r2SCAN predicts that Sr2Au4GaGe3 (space group P-4m2) has a reflectivity for light of wavelength 450 nm of 48 %, a reflectivity for light of wavelength 550 nm of 53 %, a reflectivity for light of wavelength 633 nm of 56 % and a reflectivity for light of wavelength 650 nm of 57 %.